At the HSE06 level, H at an interstitial site ($\mathrm{H_{i}}$) in hafnium dioxide (HfO$_2$) (space group Pca2$_1$) (in the lowest-energy configuration along its migration path) (remark: a rival form or path lies close; not checked against measurements) shows a relaxation volume in charge state +1 with the Fermi level at the valence band maximum of 1.8 Å^3 and a relaxation volume at charge +1, Fermi level at the bottom of the conduction band of 3.2 Å^3.
At the r2SCAN level, Ge on Si's site in diamond cubic Si (space group Fd-3m) (in its lowest form at each charge) shows a defect relaxation volume for q = 0 of 2.2 Å^3, a slope of the defect formation energy versus biaxial strain in the (001) plane (tensile positive) for charge state 0 of -17 meV/% and a slope of defect formation energy vs. axial tensile strain, uniaxial stress in the [110] direction, q = 0 of -8 meV/%.
At the HSEsol level, Si-site Hg (HgSi) in quartz (silicon dioxide) (space group P3$_2$21) (lowest-energy configuration for each charge state) (remark: not checked against measurements) shows a relaxation volume in charge state -1 with the Fermi level at the valence band maximum of 23.1 Å^3 and a relaxation volume at charge -1, Fermi level at the bottom of the conduction band of 6.4 Å^3.
According to DD-r2SCAN, Si-site Cr (CrSi) in 4H-carborundum (space group P6$_3$mc) (lowest-energy configuration for each charge state) (remark: not checked against measurements) has a relaxation volume in charge state -1 with the Fermi level at the valence band maximum of 5.2 Å^3, a relaxation volume at charge -1, Fermi level at the bottom of the conduction band of 4.8 Å^3, a strain derivative of the defect formation energy, dE_f/dε, for biaxial tension in the (001) plane, q = -1, E$_F$ at the VBM of -150 meV/%, a dE_f/dε for uniaxial stress ∥ [100] (ε > 0 in tension, q = -1, E$_F$ = E$_{VBM}$, min. over orientations) of -93 meV/% and a max ∂E$_{form}$/∂ε for [100] uniaxial stress, tension positive, maximum taken over orientations, charge state q = -1, ε$_F$ = VBM of -43 meV/%.
According to HSE06, interstitial Ca in wurtzite AlN (space group P63mc) (in the lowest form on its migration path) (remark: not checked against measurements) has a relaxation volume in charge state +2 with the Fermi level at the valence band maximum of 19.3 Å^3 and a relaxation volume at charge +2, Fermi level at the bottom of the conduction band of 33.3 Å^3.
At the HSE06 level, B on In's site in zinc-blende InP (space group F-43m) (in its lowest form at each charge) shows a defect relaxation volume for q = 0 of -38.0 Å^3, a slope of the defect formation energy versus biaxial strain in the (001) plane (tensile positive) for charge state 0 of 153 meV/% and a slope of defect formation energy vs. axial tensile strain, uniaxial stress in the [110] direction, q = 0 of 76 meV/%.
At the DD-r2SCAN level, an Al–vacancy defect pair (AlSi–VN) in beta-trisilicon tetranitride (lowest-energy configuration for each charge state) (remark: not checked against measurements) shows a relaxation volume in charge state -1 with the Fermi level at the valence band maximum of 1.9 Å^3 and a relaxation volume at charge -1, Fermi level at the bottom of the conduction band of -0.4 Å^3.
According to RPBE, In at a substitutional site (InW) in wolfram (W) (remark: the same calculation in PBEsol missed its lab check) has a relaxation volume ΔV$_{rel}$ of 3.9 Å^3, a dE_f/dε for biaxial strain in the (110) plane, tension positive of -85 meV/% and a dE_f/dε (uniaxial stress ∥ [100], tensile ε > 0) of -32 meV/%.